amorphous In-Ga-Zn-O (In:Ga:Zn = 1:3:6), 84 O atoms, pristine, quenched model 6; r²SCAN with semicore states (remark: such values missed their lab check; a learned potential made the glass); ¹⁷O C_Q magnitude averaged over all sites 3.57 MHz; average magnitude of C_Q(¹⁷O) for the 38 O atoms bonded to 3 metals 4.64 MHz; average magnitude of C_Q(¹⁷O) for the 46 O atoms bonded to 4 metals 2.69 MHz